Within r2SCAN+rVV10, the reaction HfCp(OMe)3 → Hf(OMe)3* + C5H5* (HfCp(OMe)3 = (cyclopentadienyl)trimethoxohafnium) on bare Cu(111) (0.88 nm² cell) (remark: crowded by its periodic images) is found to have a Hf-C distance at the transition state (a bond that the reaction breaks, shortest of 5) of 2.77 Å, a Hf-C distance at the transition state (a bond that the reaction breaks, longest of 5) of 4.71 Å, a lower bound on the transition state's imaginary frequency of 19 cm-1 and a zero-point correction to the transition-state energy (relative to the separated reactants) of -0.06 eV.